DFT results

initially bare NiAl(110), after adsorbing 1.1 O per nm², 0.92 nm² cell by r²SCAN+rVV10 -> mean Bader charge before modification of surface Al bonded to 1 O of the added atoms 1.51 e, average Bader charge on surface Al atoms with 1 added O, after surface modification 1.90 e, mean Al–Ni back-bond length before modification, for back bonds that stay intact, surface Al bonded to 1 of the added O 2.508 angstrom, average length of the unbroken Al–Ni back bonds after surface modification, for surface Al atoms with 1 added O attached 2.562 angstrom
Ir(111) slab with a single P-for-Ir substitution at 2.2 Å depth by rev-vdW-DF2 -> vertical position of P above the clean surface's outermost atoms -1.69 angstrom, P displacement from the ideal lattice site 0.58 angstrom, d$_{min}$(P–Ir) 2.32 angstrom, net Bader charge of P 0.36 e, maximum host-atom displacement 0.17 angstrom
amorphous In-Ga-Zn oxide (In:Ga:Zn = 1:2:1), O atom (bonded to 2 Ga and 1 Zn; 3.14 Å from the defect) at an O vacancy (charge 0; the missing O was bonded to 3 Ga; nearest metals Ga at 1.5 Å, Ga at 1.7 Å, Ga at 2.6 Å, Ga at 3.4 Å and Zn at 3.4 Å) by r²SCAN (remark: such values missed their lab check; a learned potential made the glass) -> C_Q(¹⁷O) -4.63 MHz, EFG tensor asymmetry 0.83
ferroelectric orthorhombic hafnium(IV) oxide, fluorine replacing oxygen (F$_{\mathrm{O}}$), on the O site with 3 Hf neighbours at a mean 2.10 Å, net spin 0 μB at charge +1 and 1 μB at charge 0 by r²SCAN (remark: one charge is never the lowest (negative U)) -> offset ΔQ of the potential energy curve minima for charge states +1 and 0 2.65 amu^½ Å, max. atomic displacement, +1/0 0.22 angstrom
Bi-doped monoclinic ZrO$_2$ (P21/c) with Bi on 6.25% of cation sites and charge-compensating vacancies on 1.56% of O sites, stress-free, one quasi-random Zr30Bi2O63 cell by r²SCAN+rVV10 (remark: not checked against measurements) -> average high-frequency dielectric constant ε$_∞$ 5.00
isolated neutral Ge–Lu atom pair, lowest electronic state found, classical scattering by the repulsive part of the potential, by centre-of-mass energy by scalar-relativistic CCSD(T) (remark: not checked against measurements) -> momentum-transfer cross section at 100 eV 4.55 Å²
Al-doped monoclinic Hf$_{0.75}$Zr$_{0.25}$O$_2$ (P21/c) with Al on 12.5% of cation sites and charge-compensating vacancies on 3.12% of O sites, stress-free, one quasi-random Hf21Zr7Al4O62 cell by LDA (remark: not checked against measurements) -> minimum pseudocubic lattice parameter 5.046 angstrom, middle pseudocubic lattice parameter 5.065 angstrom, max(a$_{pc}$, b$_{pc}$, c$_{pc}$) 5.241 angstrom
HfO2/SiO2 on Si(001) (model 2), Si dangling bond (backed by two Si and one O) (charge +1; 1.0 Å into the Si from the Si/SiO2 interface at the channel's upper face; nearest its centre are Si at 0.0 Å, O at 1.6 Å and Si at 2.3 Å) in a stack by PBEsol on HSE06 geometries (remark: atoms' shifts narrowly missed their lab check; one small model of the interface) -> defect-induced initial-state ΔE$_B$(O 1s) for one atom at a distance of 4.2 Å from the defect center 0.29 eV